Computed values

We ran DFT (r2SCAN) on CrPt9In2 [P4/mmm] and found that its Cr spin moment magnitude (with SOC) is 2.99 μB.

When Fe2Pd6Al [Fmmm] is calculated with DFT (r2SCAN), the nearest-neighbour bond length d(Fe–Pd) is 2.57 Å and the nearest-neighbour bond length d(Pd–Al) is 2.57 Å.

When HfNCl [R-3m] is calculated with r2SCAN+rVV10, the ΔE_hull is 0.0 meV/atom, the energy of cohesion is 6.46 eV/atom, the density is 7.46 g cm⁻³ and the DFT+SOC formation energy is -2.194 eV/atom.

When Zr3As2P [P-3m1] is calculated with DFT (r2SCAN), the ħω_p (intraband, unscreened) is 4.99 eV, the minimum unscreened plasma energy over polarizations is 4.54 eV, the lowest plasmon energy is 18.59 eV, the α_s (opaque sample) is 44 %, the fraction of daylight transmitted by a 10-nm-thick film is 37 % and the width of the hyperbolic region is 0.00 eV.

We ran r2SCAN+rVV10 on Ba2Ca2BiAsO [I4mm] and found that its ΔH_f is -1.89 eV/atom.

When SrAl2SnS6 [C2/c] is calculated with hybrid DFT (HSE06), the computed lowest direct bandgap is 1.72 eV, the bandgap calculated with spin–orbit coupling (SOC) is 1.69 eV and the computed spin-orbit-corrected direct band-gap energy is 1.70 eV.

We ran DFT (r2SCAN) on BaGeN [C2/m] and found that its ΔH_f is -0.63 eV/atom.

When RbNa2YI6 [C2] is calculated with r2SCAN+rVV10, the Rb 4p orbital occupancy per atom is 6.0, the centre of gravity of the occupied Rb 4p states with respect to the top of the valence band is -9.66 eV, the Y 4d orbital occupancy per atom is 1.7, the I 5p orbital occupancy per atom is 5.5 and the centre of gravity of the occupied I 5p states with respect to the top of the valence band is -1.16 eV.